Computed values

Compound, Space group, Case, Functional, Result
Zr3V3C2N4, "P3m1, trigonal", -, N12, "near-Fermi-level density of states (DOS, window half-width ≈ 0.4 eV) 0.538 states/eV per atom"
TiIrPt2 intermetallic, "P4/mmm, tetragonal", -, r2SCAN, "near-Fermi-level density of states (DOS, window half-width ≈ 0.4 eV) 0.489 states/eV per atom"
lead sulfide (Pb6S5), "C2/m, monoclinic", -, AM05, "near-Fermi-level density of states (DOS, window half-width ≈ 0.4 eV) 0.190 states/eV per atom"
niobium rhodium tin antimonide (Nb4Rh4Sn3Sb), "P-43m, cubic", -1% biaxial strain in the (111) plane, HSE06, "near-Fermi-level density of states (DOS, window half-width ≈ 0.4 eV) 0.705 states/eV per atom; E_strained − E_unstrained 3.397 meV atom⁻¹; average in-plane normal stress (+ tensile, − compressive) -2.854 GPa"
Zr5NbC2N4, Amm2, -, r2SCAN+SOC, "near-Fermi-level density of states (DOS, window half-width ≈ 0.4 eV) 0.500 states/eV per atom"
Pt4Ag intermetallic, "C2/m, monoclinic", -, optPBE-vdW, "near-Fermi-level density of states (DOS, window half-width ≈ 0.4 eV) 1.269 states/eV per atom"
SnGe7C4, "P3m1, trigonal", +0.5% uniaxial strain along [11-20], GFN1-xTB (tight binding), "near-Fermi-level density of states (DOS, window half-width ≈ 0.4 eV) 0.139 states/eV per atom; E_strained − E_unstrained 0.135 meV atom⁻¹; σ_uniaxial (tensile > 0) 0.615 GPa"
ScZn2 intermetallic, "Cmmm, orthorhombic", -, BEEF-vdW, "near-Fermi-level density of states (DOS, window half-width ≈ 0.4 eV) 0.739 states/eV per atom; ΔE relative to P6/mmm 0.05 meV atom⁻¹"
Nb8TeS3, I4mm, -, HSE06+D3(BJ), "near-Fermi-level density of states (DOS, window half-width ≈ 0.4 eV) 0.431 states/eV per atom; E_mix (ref. Nb2Te and Nb2S, both P4/nmm) 24.90 meV atom⁻¹"
TaVNbRu intermetallic, "Imma, orthorhombic", -, optPBE-vdW, "near-Fermi-level density of states (DOS, window half-width ≈ 0.4 eV) 0.704 states/eV per atom; E_mix (ref. Ta2NbRu and V2NbRu, both P4/mmm) 40.78 meV atom⁻¹"
YNi2SiAs, "Fmm2, orthorhombic", -, rMS-RPBEl, "near-Fermi-level density of states (DOS, window half-width ≈ 0.4 eV) 0.490 states/eV per atom"
scandium aluminum germanide (ScAlGe), "P21/m, monoclinic", -, HSE06, "near-Fermi-level density of states (DOS, window half-width ≈ 0.4 eV) 0.269 states/eV per atom"
Sc3HfZr2Ru6 intermetallic, "Immm, orthorhombic", -, PBEsol, "near-Fermi-level density of states (DOS, window half-width ≈ 0.4 eV) 0.516 states/eV per atom; shear modulus (VRH average) 85.67 GPa; E_VRH 222.6 GPa; highest zone-center phonon frequency of the computed cell 289.5 1/cm; E_mix (ref. ScZrRu2 and ScHfRu2, both Fm-3m) -0.145 meV atom⁻¹; isotropic Poisson ratio (VRH) 0.299"
Al6AsP2Sb3, "C2/m, monoclinic", -, r2SCAN, "near-Fermi-level density of states (DOS, window half-width ≈ 0.4 eV) 0.327 states/eV per atom"
In4B3Sb3As4, "R3m, rhombohedral", -, r2SCAN, "near-Fermi-level density of states (DOS, window half-width ≈ 0.4 eV) 0.228 states/eV per atom"
lutetium hafnium nitride (Lu2HfN3), "P-3m1, trigonal", -, r2SCAN, "near-Fermi-level density of states (DOS, window half-width ≈ 0.4 eV) 0.165 states/eV per atom"